Within r²SCAN+rVV10, the etch step (*O)SiF3 + HF(g) + HF(g) → *OH + HF(g) + SiF4(g) (HF breaking the last Si-O back bond, with a second HF as the proton's relay; once the site has reacted with 2 HF) on amorphous SiO2 with 1.4 × 10¹⁴ free OH groups/cm² (Si site with initial Si-F bond lengths of 1.56, 1.57 and 1.58 Å and Si-O of 1.59 Å, cleavage of the 1.59 Å bond, 1.45 nm² surface cell) (remark: this method missed its lab check on barriers; a lower path may exist; one patch of a glass that a learned potential made; one site of one small amorphous model; the barrier may be largely the molecule's release from another site; the surface is metastable, as it has a lower form) is found to have an activation energy E_a with respect to the adsorbed reactant state of 1.37 eV, a TS energy relative to isolated reactants of -0.02 eV and a reverse barrier from the adsorbed products of 1.07 eV.